| Formula | Symmetry | Case | Theory | Remark | Binding energy to the dislocation (positive if they attract, charge 0) [eV] | Binding energy to the dislocation (positive if they attract, charge +1) [eV] | Binding energy to the dislocation (positive if they attract, charge -1) [eV] |
|---|---|---|---|---|---|---|---|
| Si | Fd-3m | interstitial N at the perfect screw dislocation, Burgers vector 1/2⟨110⟩, line along ⟨110⟩, core structure: glide set, reconstructed with a double period, one defect per 15.4 Å of line | HSE06 on r2SCAN geometries | the same calculation in r2SCAN missed its lab check | 1.95 | 1.78 | 2.05 |